RbTl2PuCl8 (#10)
functional: r2SCAN+rVV10
magnetic moment: 0.00 Bohr magnetons per atom